DFT results

- Sn₄Ge₂S₃Te₃ (space group Pm, #6), neutral Sᵢ center, supercell size: 24 atoms: HSE06 computed widest gap near the Fermi level 0.680 eV, computed gap between filled and empty levels 0.680 eV
- Ba₂NCl (space group R3̄m, #166), S_Cl center, 1 out of 7: r²SCAN+D3(BJ) computed widest gap near the Fermi level 1.220 eV, computed gap between filled and empty levels 0.000 eV
- RbCdGeAs₂ (space group P1̄, #2), neutral Xeᵢ center, supercell size: 40 atoms: M06-2X computed widest gap near the Fermi level 3.390 eV, computed gap between filled and empty levels 3.390 eV
- potassium gold iodide K₅AuI₄ (space group I4/mmm, #139): HSE06 computed widest gap near the Fermi level 3.512 eV, computed gap between filled and empty levels 3.512 eV
- Rb2PdF2Cl2 (space group Pmm2), K substituting for Rb (site 2 of 2), 1 in 8: DD-r²SCANH (remark: doubtful) computed widest gap near the Fermi level 5.974 eV
- calcium tin sulfide CaSn₂S₄ (space group Ama2, #40), neutral Sn_S center (4-fold site), supercell size: 28 atoms: TASK computed widest gap near the Fermi level 1.542 eV, computed gap between filled and empty levels 1.542 eV
- chalcopyrite CuInSe2 (space group I-42d), Li substituting for In, 1 in 10: HSE06 computed widest gap near the Fermi level 0.884 eV, computed gap between filled and empty levels 0.000 eV [experimental value: undoped CuInSe2 (I-42d): band gap 1.01 eV]
- Mg2C3 (space group Pnnm), Sn substituting for Mg, 1 in 12: HSE06 computed widest gap near the Fermi level 2.185 eV, computed gap between filled and empty levels 2.185 eV
- As₂Se₃ (space group C2/m, #12), W_As center (3-fold site), 1 out of 12: LDA (remark: doubtful: the moment doesn't fit the electron count, so bands are partly filled on this k-mesh) computed widest gap near the Fermi level 0.450 eV, computed gap between filled and empty levels 0.000 eV [experimental value: undoped As2Se3 (amorphous): optical gap 1.76 eV (298 K, Tauc gap)]
- Sr₃SeTe₂ (space group C2/m, #12): LMBJ computed widest gap near the Fermi level 2.499 eV, computed gap between filled and empty levels 2.499 eV
- bismuth oxide Bi₃O₅ (space group P1̄, #2), Sn_Bi center (site 1 of 4), 1 out of 12: M06-SX (remark: doubtful) computed widest gap near the Fermi level 1.254 eV
- stannite Cu₂ZnSiTe₄ (space group I4̄2m, #121), Ge_Cu center, 1 out of 10: r2SCAN computed widest gap near the Fermi level 0.263 eV, computed gap between filled and empty levels 0.000 eV [experimental value: undoped Cu2ZnSiTe4 (stannite, I-42m): band gap 1.47 eV (300 K, direct)]